Compound  System  Functional  Remark  Result
aqueous-phase Ge–Ge cleavage reaction of Ge(GeH3)(OH)2-GeH3 (a cluster model for Ge) with F⁻  3 additional explicit water molecules, 1 M etchant, direct pathway without adduct formation  ωB97M-V/C-PCM//B3LYP-D4  this method missed its lab check; the change with temperature is unreliable; ωB97M-V's barriers for Ge and SiGe are far above those from measured etch rates  per-bond log10 TST rate (rate in s⁻¹) for 1 M etchant at T = 80 °C -3.5
Ga–As bond oxidation in Ga(OH)2(H2O)-AsH2 (GaAs cluster model) by aqueous H2O2  no additional explicit water molecules, 1 M etchant, stepwise oxidation  DLPNO-CCSD(T)/CBS//B3LYP-D4 plus ωB97M-V/SMD solvation  this method missed its lab check; the change with temperature is unreliable; B3LYP-D4 and ωB97M-V disagree, so the saddle may be misplaced; the metal has fewer neighbors than in many solids, so may react far more easily than its film; the metal may hold too few waters; ωB97M-V's barriers on metals are below measured ones  per-bond log10 TST rate (rate in s⁻¹) for 1 M etchant at T = 80 °C -6.4
acidic Si–O hydrolysis (cluster: SiF3-OSi(OH)3, model for: SiO2, etchant: aq. H3O⁺)  extra explicit waters: 3, etchant: 1 M, mechanism: associative  DLPNO-CCSD(T)/CBS//B3LYP-D4 plus ωB97M-V/SMD solvation  this method missed its lab check; the change with temperature is unreliable; probably too high, as the hydronium must stay beside the bond  per-bond log10 TST rate (rate in s⁻¹) for 1 M etchant at T = 80 °C -1.4; per-bond log10 TST rate (rate in s⁻¹) for 1 M etchant at T = 160 °C -0.9
H2O2-mediated Si–O bond scission in the SiO2 model cluster Si(OH)F2-OSiH3 in water without cleavage of the etchant's O–O bond  extra explicit waters: 3, etchant: 1 M, mechanism: associative  DLPNO-CCSD(T)/CBS//B3LYP-D4 plus ωB97M-V/SMD solvation  this method missed its lab check; the change with temperature is unreliable  per-bond log10 TST rate (rate in s⁻¹) for 1 M etchant at T = 80 °C -0.7
attack of H3PO4(aq) that breaks the Si–N bond of Si(OH)F2-NHSiH3 (a cluster representing silicon nitride)  extra explicit waters: 3, etchant: 1 M, mechanism: associative  PBE0-D3(BJ)/SMD//B3LYP-D4  this method missed its lab check; the change with temperature is unreliable; ωB97M-V's Si-N barriers are far below those from measured etch rates  per-bond log10 TST rate (rate in s⁻¹) for 1 M etchant at T = 80 °C 7.0; per-bond log10 TST rate (rate in s⁻¹) for 1 M etchant at T = 160 °C 5.9
the aqueous cleavage of the Si-Si bond of Si(SiH3)2(OH)-SiH3 (a cluster model of silicon) by OH⁻  1 further explicit water, etchant at 1 mol/L, associative path  DLPNO-CCSD(T)/CBS//B3LYP-D4 plus ωB97M-V/SMD solvation  this method missed its lab check; the change with temperature is unreliable; with so few waters the separated reactants lie too high, so the etchant seems too reactive  per-bond log10 TST rate (rate in s⁻¹) for 1 M etchant at T = 80 °C 3.1
Si–O bond cleavage in Si(OH)3-OSi(OH)3 (a cluster model of SiO2) by aqueous F⁻ in the presence of NH4⁺  explicit solvation by 3 extra waters, 1 molar etchant in preassociated form, associative channel  ωB97M-V/C-PCM//B3LYP-D4  this method missed its lab check; the change with temperature is unreliable  log10 of the Eyring rate constant per bond (s⁻¹) at 80 °C and 1 M preassociated etchant 4.3
aqueous reaction in which H2O2 oxidizes the silicon–silicon bond of Si(OH)F-Si on an edge of the hydrogen-capped ten-silicon cage representing the silicon (100) face  stepwise oxidation mechanism, 3 additional explicit waters, etchant concentration 1 mol/L  LC-ωPBE-D3(BJ)/SMD//B3LYP-D4  this method missed its lab check; the change with temperature is unreliable  per-bond log10 TST rate (rate in s⁻¹) for 1 M etchant at T = 80 °C -1.9
cleavage of the B–N bond by H3PO4 in water for the B(OH)2-NHSiH3 cluster model of SiBN  extra explicit waters: 3, etchant: 1 M, mechanism: associative  ωB97M-V/C-PCM//B3LYP-D4  this method missed its lab check; the change with temperature is unreliable  per-bond log10 TST rate (rate in s⁻¹) for 1 M etchant at T = 80 °C 3.4; per-bond log10 TST rate (rate in s⁻¹) for 1 M etchant at T = 160 °C 3.4
Si–O bond cleavage by HCl in the low-k organosilicate cluster model Si(OSiH3)2(CH3)-OSiH3 in aqueous solution  1 M pre-complexed etchant, +3 explicit H2O, direct reaction, no adduct formed  r2SCAN-D4/SMD//B3LYP-D4  this method missed its lab check; the change with temperature is unreliable  log10 of the Eyring rate constant per bond (s⁻¹) at 80 °C and 1 M preassociated etchant -3.4
the aqueous oxidation of the Ge-Si bond of Ge(SiH3)(OH)2-SiH3 (a cluster model of SiGe) by H2O2  3 further explicit waters, etchant at 1 mol/L, multistep oxidation  LC-ωPBE-D3(BJ)/SMD//B3LYP-D4  this method missed its lab check; the change with temperature is unreliable; ωB97M-V's barriers for Ge and SiGe are far above those from measured etch rates  per-bond log10 TST rate (rate in s⁻¹) for 1 M etchant at T = 80 °C -4.9
cleavage of the Si–N bond by aqueous OH⁻ in the Si(CH3)2(NH2)-NHSiH3 cluster model of SiCN  extra explicit waters: 3, etchant: 1 M, mechanism: associative  LC-ωPBE-D3(BJ)/SMD//B3LYP-D4  this method missed its lab check; the change with temperature is unreliable; ωB97M-V's Si-N barriers are far below those from measured etch rates  per-bond log10 TST rate (rate in s⁻¹) for 1 M etchant at T = 80 °C -2.3